DFT results

Formula, Case, Functional, Remark, "log10(equilibrium coverage) of the molecularly adsorbed species at 250 °C, as a fraction of sites and with reactions neglected"
a-SiO₂ slab with 4.1 surface OH per nm², "GeH4 adsorbed, at a gas pressure of 10 Pa, in a 1.45 nm² simulation cell", transition-state theory on r²SCAN+rVV10, not checked against measurements; one patch of a glass that a learned potential made; the reference surface relaxed to a lower form; the slab has a lower form, -7.8
"amorphous Si₃N₄ film surface with NH₂ and NH site densities of 4.3 and 4.3 nm⁻², respectively", "HfCl4 adsorbed on a full inhibitor layer of pivalic acid (bound by tBuCOOH + NH2* → C5H9O2* + NH3; 3.4 per nm²), less one molecule per cell,, at a gas pressure of 10 Pa, in a 1.16 nm² simulation cell", transition-state theory on ωB97M-V//r²SCAN+rVV10, not checked against measurements; one patch of a glass that a learned potential made; the slab has a lower form; with estimated vibrations, 0.0